{"formula": "ZnMoO4 (zinc molybdenum oxide)", "case": "B substituting for Zn in a sheet, substitution level 1/6", "xc": "GGA-PBEsol", "remark": "doubtful: the cell isn't fully relaxed", "ionization energy [eV]": 4.9}
{"formula": "SrCaNi4Sn2", "sg": "P-6m2", "case": "neutral Sr vacancy, 32-atom cell, from the pure elements", "xc": "r²SCAN", "defect formation enthalpy ΔHf [eV]": 3.1}
{"formula": "ScBi₃O₆", "sg": "#14", "case": "Pb-for-Bi substitution (PbBi) (6-fold site), 1-in-12 replacement", "xc": "HSE06", "calculated largest energy gap near the Fermi level [eV]": 1.752, "calculated gap between the highest occupied and lowest unoccupied levels [eV]": 0.853, "net spin magnetic moment per cell [μB]": 1, "highest spin moment of any atom [μB]": 0.208}
{"formula": "potassium hexafluoroarsenate (010)", "sg": "#12", "case": "slab thickness = 11.5 Å", "xc": "GGA-PBEsol", "electron affinity (EA) [eV]": 4.0}
{"formula": "BaBi4O6Cl2", "sg": "I4/mmm", "case": "neutral O vacancy (next to 4 Bi), 26-atom cell", "xc": "HSE03", "average DOS within approximately ±0.4 eV of the Fermi level [states/eV per atom]": 0.040}
{"formula": "B2 PdCu", "sg": "#221", "case": "Ta-for-Pd substitution (TaPd), 1-in-16 replacement", "xc": "r²SCAN+D3(BJ)", "remark": "doubtful: the average over energy may be far from the value at the Fermi level itself, and can even change the other way", "average DOS within approximately ±0.4 eV of the Fermi level [states/eV per atom]": 0.405}
{"formula": "2H-YCuO₂", "sg": "#194", "case": "Ir-for-Cu substitution (IrCu), dopant: Ir, 12.5%", "xc": "mBEEF", "net spin magnetic moment per cell [μB]": 2, "highest spin moment of any atom [μB]": 1.521}
{"formula": "calcium chloride", "case": "(101)-cut slab, about 14 Å thick, with bromine in place of the outermost chlorine", "xc": "HSE06", "calculated direct gap Eg,dir [eV]": 5.688}
{"formula": "Au₂Cu₃InSn₆", "sg": "#148", "xc": "r²SCAN", "average volume per atom [Å³/atom]": 22}
{"formula": "Pb₄GeTe₅ (110)", "sg": "#79", "case": "slab thickness = 14.2 Å", "xc": "r²SCAN+rVV10", "E_surf [J m⁻²]": 0.4}
{"formula": "HfPtAl", "sg": "#190", "xc": "rMS-RPBEl", "average DOS within approximately ±0.4 eV of the Fermi level [states/eV per atom]": 0.400}
{"formula": "MgCu₂Se₂ (112̄0)", "sg": "#166", "case": "slab thickness = 11.7 Å", "xc": "HSE06", "calculated VBM–CBM gap [eV]": 1.6}
{"formula": "Y₃Pd₁₂In", "sg": "#123", "case": "Ta-for-Y substitution (TaY) (site 2 of 2), 1-in-6 replacement", "xc": "r²SCAN", "unit cell dimension a [Å]": 4.058, "unit-cell parameter c [Å]": 16.13, "mean distance between the dopant and its 12 nearest neighbours [Å]": 2.795, "change in average atomic volume [%]": -1.678}
{"formula": "scandium oxychloride", "sg": "#59", "case": "atomically thin sheet, 3 layers thick", "xc": "r²SCAN+D3(BJ)", "calculated direct gap Eg,dir [eV]": 4.801}
{"formula": "MgCd₄Se₂Te₃", "sg": "#8", "case": "neutral Se-site vacancy (VSe) (site 2 of 2), supercell of 30 atoms", "xc": "r²SCAN+rVV10", "calculated largest energy gap near the Fermi level [eV]": 0.929, "calculated gap between the highest occupied and lowest unoccupied levels [eV]": 0.929}
{"formula": "ScBi4SbTe9", "sg": "Cm", "case": "sheet, 2 layers", "xc": "MS-B86bl", "remark": "doubtful", "electron affinity (EA) [eV]": 4.5}